Calculated properties

Calculations on the reaction OH* + FC6H4NH2 → C6H5FN* + H2O on a-Al2O3 (7.2 OH/nm²) (1.11 nm² cell) with HSE06-D3(BJ)//r²SCAN+rVV10 (remark: not checked against measurements; one patch of a glass that a learned potential made; the slab has a lower form) yield an adsorbed-product state energy with respect to the isolated reactants of -0.45 eV, a reaction energy from the separated reactants to the separated products of 0.06 eV, an annealed-surface reaction energy, separated reactants to separated products of -0.20 eV and a byproduct desorption energy, E_des of 0.50 eV.
With optB88-vdW//rev-vdW-DF2, we obtain for the reaction CHCHCHCC* → CHCHCC* + CH* on Cu(111) (remark: not checked against measurements) a surface reaction energy ΔE, each adsorbate in its own cell of 1.42 eV.